First-principles data

BaIr2Ge2 (space group I4/mmm, #139)
functional: r2SCAN
unsigned quadrupole coupling constant (QCC) of Ir: 208 MHz
highest-frequency Ir NQR line: 104 MHz